Q: What does PBE0-D3(BJ)/SMD//B3LYP-D4 give for WO2(OH)-OWO2OH + NH2OH(aq) (W–O cleavage, attack via the etchant's O, WO3 cluster model) (3 further explicit waters, etchant at 1 mol/L, a path on which the metal first binds the new group) (remark: this method missed its lab check; the metal has fewer neighbors than in many solids, so may react far more easily than its film; the metal may hold too few waters; ωB97M-V's barriers on metals are below measured ones; forms with a further bridge, which can be much lower, were left out)?
A: The free energy of activation ΔG_act (25 °C, max. rise from reactants or any prior minimum) is 39.5 kJ/mol and the log10 of the per-bond transition state theory rate in s⁻¹ at 25 °C in 1 M etchant is 5.9.